- a-In-Ga-O (cation ratio In:Ga = 1:5), O atom (bonded to 2 In and 1 Ga; 2.69 Å from the defect) at an O vacancy (charge +2; the missing O was bonded to 1 In and 2 Ga; nearest metals Ga at 2.1 Å, In at 2.3 Å, Ga at 3.1 Å, Ga at 3.5 Å and In at 3.6 Å): LAK on r2SCAN geometries (remark: such values missed their lab check; a learned potential made the glass) nuclear quadrupole coupling constant C_Q of ¹⁷O -5.38 MHz
- a-InGaZnO (In:Ga:Zn = 1:3:6), O atom (bonded to 4 Zn; 3.30 Å from the defect) at an O vacancy (charge 0; the missing O was bonded to 2 Ga and 1 Zn; nearest metals Ga at 1.0 Å, Ga at 2.0 Å, Zn at 2.4 Å, Zn at 3.1 Å and Zn at 3.6 Å): DFT-r2SCAN (remark: such values missed their lab check; a learned potential made the glass) nuclear quadrupole coupling constant C_Q of ¹⁷O -0.89 MHz, electric field gradient asymmetry parameter 0.34
- a-In-Zn-O (cation ratio In:Zn = 2:1), O atom (bonded to 2 In and 1 Zn; 2.55 Å from the defect) at an O vacancy holding two H (charge 0; as two H on metals; the missing O was bonded to 3 In and 1 Zn; nearest metals In at 2.0 Å, In at 2.1 Å, In at 2.4 Å, Zn at 2.7 Å and In at 3.3 Å): HSE06 on r2SCAN geometries (remark: such values missed their lab check; a learned potential made the glass) nuclear quadrupole coupling constant C_Q of ¹⁷O 5.49 MHz
- amorphous InGaZnO4 (cooled at 3 K/ps), O atom (bonded to 1 In and 2 Ga; 3.09 Å from the defect) at an O vacancy (charge 0; the missing O was bonded to 1 In, 1 Ga and 1 Zn; nearest metals Ga at 1.6 Å, Zn at 1.6 Å, In at 1.9 Å, Ga at 3.5 Å and Ga at 3.6 Å): HSE06 on r2SCAN geometries (remark: such values missed their lab check; a learned potential made the glass) nuclear quadrupole coupling constant C_Q of ¹⁷O 6.02 MHz
- amorphous-phase In2O3, O atom (bonded to 4 In; 3.85 Å from the defect) at an O vacancy (charge +2; the missing O was bonded to 3 In; nearest metals In at 2.3 Å, In at 2.4 Å, In at 3.3 Å, In at 3.4 Å and In at 4.0 Å): LAK on r2SCAN geometries (remark: such values missed their lab check; a learned potential made the glass; includes a lasting rearrangement of the glass) nuclear quadrupole coupling constant C_Q of ¹⁷O -2.24 MHz
- a-Ga-Zn-O (cation ratio Ga:Zn = 2:1), O atom (bonded to 1 Ga and 2 Zn; 3.95 Å from the defect) at interstitial H (charge +1; as a hydroxyl; nearest metals Ga at 2.3 Å, Zn at 2.6 Å, Zn at 2.6 Å, Ga at 3.1 Å and Zn at 3.1 Å): DFT-r2SCAN (remark: such values missed their lab check; a learned potential made the glass) nuclear quadrupole coupling constant C_Q of ¹⁷O 6.12 MHz, electric field gradient asymmetry parameter 0.37
- a-Ga-Zn-O (cation ratio Ga:Zn = 5:1), O atom (bonded to 3 Ga; 2.67 Å from the defect) at an O vacancy with two H 2.7 and 4.2 Å away (charge +2; as one H on metal and a hydroxyl; the missing O was bonded to 3 Ga; the metals nearest to the vacant site are Ga at 2.0 Å, Ga at 2.1 Å, Ga at 2.4 Å, Ga at 2.8 Å and Ga at 3.4 Å): LAK on r2SCAN geometries (remark: such values missed their lab check; a learned potential made the glass) nuclear quadrupole coupling constant C_Q of ¹⁷O 4.97 MHz
- a-InGaZnO (In:Ga:Zn = 3:2:1), O atom (bonded to 1 In and 2 Ga; to 2 In and 2 Ga without the defect; 2.59 Å from the defect) at interstitial H (charge -1; as a hydroxyl; nearest metals Ga at 2.3 Å, Ga at 2.5 Å, In at 2.6 Å, In at 3.1 Å and In at 3.2 Å): LAK on r2SCAN geometries (remark: such values missed their lab check; a learned potential made the glass; metals trap two of the electrons, and in HSE06 such forms are almost never as stable as charge +1; includes a lasting rearrangement of the glass) nuclear quadrupole coupling constant C_Q of ¹⁷O 5.25 MHz
- amorphous Ga-Zn oxide (Ga:Zn = 1:1), O atom (bonded to 1 Ga and 3 Zn at 1.91 to 2.08 Å), defect-free, quenched sample 7: HSE06 on r2SCAN geometries (remark: such values missed their lab check; a learned potential made the glass) nuclear quadrupole coupling constant C_Q of ¹⁷O 1.73 MHz
- amorphous In-Ga-Zn oxide (In:Ga:Zn = 2:1:3), O atom (bonded to 3 In and 1 Ga; 3.42 Å from the defect) at an O vacancy (charge +2; the missing O was bonded to 2 In and 1 Zn; nearest metals Zn at 2.4 Å, Zn at 2.6 Å, In at 2.7 Å, In at 3.0 Å and In at 3.1 Å): DFT-r2SCAN (remark: such values missed their lab check; a learned potential made the glass) nuclear quadrupole coupling constant C_Q of ¹⁷O -3.65 MHz, electric field gradient asymmetry parameter 0.43
- amorphous-phase Ga2O3, O atom (bonded to 3 Ga; 2.86 Å from the defect) at an O vacancy holding one H (charge -1; as H on metal; the missing O was bonded to 3 Ga; nearest metals Ga at 2.0 Å, Ga at 2.0 Å, Ga at 2.6 Å, Ga at 2.7 Å and Ga at 3.0 Å): LAK on r2SCAN geometries (remark: such values missed their lab check; a learned potential made the glass; metals trap two of the electrons) nuclear quadrupole coupling constant C_Q of ¹⁷O 4.85 MHz
- a-In-Ga-O (cation ratio In:Ga = 2:1), O atom (bonded to 4 In; 3.44 Å from the defect) at an O vacancy holding one H (charge +1; as H on metal; the missing O was bonded to 1 In and 2 Ga; nearest metals Ga at 1.9 Å, Ga at 2.5 Å, In at 2.6 Å, In at 2.9 Å and Ga at 3.6 Å): LAK on r2SCAN geometries (remark: such values missed their lab check; a learned potential made the glass) nuclear quadrupole coupling constant C_Q of ¹⁷O 2.96 MHz
- amorphous In-Ga oxide (In:Ga = 3:1), O atom (bonded to 3 In and 1 Ga; 3.71 Å from the defect) at interstitial H (charge +1; as a hydroxyl; nearest metals In at 2.6 Å, Ga at 2.6 Å, Ga at 2.7 Å, In at 2.9 Å and In at 2.9 Å): HSE06 on r2SCAN geometries (remark: such values missed their lab check; a learned potential made the glass) nuclear quadrupole coupling constant C_Q of ¹⁷O -2.88 MHz
- a-Ga-Zn-O (cation ratio Ga:Zn = 1:5), O atom (bonded to 3 Zn at 1.82 to 1.91 Å), sample 7, generated by quenching, no defect introduced: HSE06 on r2SCAN geometries (remark: such values missed their lab check; a learned potential made the glass) nuclear quadrupole coupling constant C_Q of ¹⁷O 4.62 MHz
- a-Ga-Zn-O (cation ratio Ga:Zn = 1:2), O atom (bonded to 3 Zn; to 4 Zn without the defect; 3.97 Å from the defect) at an O vacancy with one H 3.9 Å away (charge -1; as H on metal; the missing O was bonded to 1 Ga and 3 Zn; the metals nearest to the vacant site are Zn at 1.5 Å, Zn at 1.6 Å, Zn at 1.8 Å, Zn at 2.0 Å and Zn at 3.3 Å): DFT-r2SCAN (remark: such values missed their lab check; a learned potential made the glass; metals trap two of the electrons, and in HSE06 such forms are almost never as stable as charge +1) nuclear quadrupole coupling constant C_Q of ¹⁷O 4.30 MHz, electric field gradient asymmetry parameter 0.19
- a-InGaZnO (In:Ga:Zn = 1:4:1), O atom (neighbours Ga at 1.79 Å (which has 3 O), Zn at 1.92 Å (4 O), In at 2.22 Å (6 O); 2.28 Å from the defect) at an O vacancy holding one H (charge +1; as H on metal; the missing O was bonded to 1 In, 1 Ga and 1 Zn; nearest metals Ga at 1.9 Å, In at 2.1 Å, Zn at 2.2 Å, Ga at 3.5 Å and Zn at 3.6 Å): HSE06 on r2SCAN geometries (remark: such values missed their lab check; a learned potential made the glass) nuclear quadrupole coupling constant C_Q of ¹⁷O 5.65 MHz, electric field gradient asymmetry parameter 0.52
- a-InGaZnO (In:Ga:Zn = 2:3:1), O atom (bonded to 1 In, 1 Ga and 1 Zn; to 2 In, 1 Ga and 1 Zn without the defect; 3.19 Å from the defect) at an O vacancy (charge +2; the missing O was bonded to 2 In and 2 Ga; nearest metals Ga at 2.4 Å, In at 2.5 Å, Ga at 2.6 Å, In at 2.9 Å and In at 3.6 Å): DFT-r2SCAN (remark: such values missed their lab check; a learned potential made the glass) nuclear quadrupole coupling constant C_Q of ¹⁷O 3.95 MHz, electric field gradient asymmetry parameter 0.56
- amorphous In-Zn oxide (In:Zn = 1:5), O atom (bonded to 4 Zn; 3.86 Å from the defect) at an O vacancy with one H 3.5 Å away (charge -1; as H on metal; the missing O was bonded to 1 In and 3 Zn; the metals nearest to the vacant site are In at 1.6 Å, Zn at 1.9 Å, Zn at 2.6 Å, Zn at 2.6 Å and Zn at 3.0 Å): LAK on r2SCAN geometries (remark: such values missed their lab check; a learned potential made the glass; metals trap two of the electrons, and in HSE06 such forms are almost never as stable as charge +1; includes a lasting rearrangement of the glass) nuclear quadrupole coupling constant C_Q of ¹⁷O 1.29 MHz
- a-InGaZnO (In:Ga:Zn = 1:2:1), O atom (bonded to 2 In, 1 Ga and 1 Zn at 1.89 to 2.32 Å), sample 7, generated by quenching, no defect introduced: HSE06 on r2SCAN geometries (remark: such values missed their lab check; a learned potential made the glass) nuclear quadrupole coupling constant C_Q of ¹⁷O 2.88 MHz
- a-In-Ga-O (cation ratio In:Ga = 1:2), O atom (bonded to 2 In and 1 Ga at 1.91 to 2.15 Å) (the higher in coupling of 2 such), sample 3, generated by quenching, no defect introduced: DFT-r2SCAN (remark: such values missed their lab check; a learned potential made the glass) nuclear quadrupole coupling constant C_Q of ¹⁷O 4.65 MHz, electric field gradient asymmetry parameter 0.34
- a-In-Zn-O (cation ratio In:Zn = 1:2), O atom (bonded to 2 In and 1 Zn; 3.66 Å from the defect) at an O vacancy with two H 4.1 and 4.2 Å away (charge 0; as two H on metals; the missing O was bonded to 4 In; the metals nearest to the vacant site are In at 2.3 Å, In at 2.6 Å, In at 2.6 Å, In at 2.8 Å and Zn at 3.0 Å): LAK on r2SCAN geometries (remark: such values missed their lab check; a learned potential made the glass) nuclear quadrupole coupling constant C_Q of ¹⁷O 3.26 MHz
- a-InGaZnO (In:Ga:Zn = 1:1:2), O atom (bonded to 1 In, 1 Ga and 2 Zn; 2.65 Å from the defect) at interstitial H (charge -1; as a hydroxyl; nearest metals Ga at 2.3 Å, Ga at 2.4 Å, In at 2.8 Å, In at 2.8 Å and Zn at 2.9 Å): LAK on r2SCAN geometries (remark: such values missed their lab check; a learned potential made the glass; it may ionize in a larger cell; metals trap two of the electrons, and in HSE06 such forms are almost never as stable as charge +1; includes a lasting rearrangement of the glass) nuclear quadrupole coupling constant C_Q of ¹⁷O -2.18 MHz
- a-InGaZnO (In:Ga:Zn = 1:1:4), O atom (bonded to 4 Zn; 3.10 Å from the defect) at an O vacancy holding one H (charge +1; as H on metal; the missing O was bonded to 1 In and 2 Zn; nearest metals Zn at 1.7 Å, Zn at 1.7 Å, Zn at 2.8 Å, In at 3.0 Å and In at 3.3 Å): DFT-r2SCAN (remark: such values missed their lab check; a learned potential made the glass; includes a lasting rearrangement of the glass) nuclear quadrupole coupling constant C_Q of ¹⁷O -0.90 MHz, electric field gradient asymmetry parameter 0.67
- amorphous In-Ga-Zn oxide (In:Ga:Zn = 5:1:6), O atom (bonded to 3 In; 2.82 Å from the defect) at an O vacancy holding one H (charge -1; as H on metal; the missing O was bonded to 2 In and 2 Zn; nearest metals Zn at 1.8 Å, In at 1.9 Å, In at 1.9 Å, Zn at 2.5 Å and Zn at 3.1 Å): HSE06 on r2SCAN geometries (remark: such values missed their lab check; a learned potential made the glass; the structure isn't a minimum in HSE06; metals trap two of the electrons, and in HSE06 such forms are almost never as stable as charge +1; the sign means little, as η is near 1) nuclear quadrupole coupling constant C_Q of ¹⁷O 3.47 MHz
- a-In-Zn-O (cation ratio In:Zn = 1:3), O atom (neighbours Zn at 2.06 Å (which has 3 O), In at 2.12 Å (5 O), In at 2.17 Å (5 O), In at 2.33 Å (6 O); 2.72 Å from the defect) at an O vacancy (charge 0; the missing O was bonded to 1 In and 3 Zn; nearest metals Zn at 1.6 Å, Zn at 1.8 Å, Zn at 1.8 Å, In at 2.6 Å and Zn at 3.1 Å): LAK on r2SCAN geometries (remark: such values missed their lab check; a learned potential made the glass) nuclear quadrupole coupling constant C_Q of ¹⁷O -3.55 MHz, electric field gradient asymmetry parameter 0.45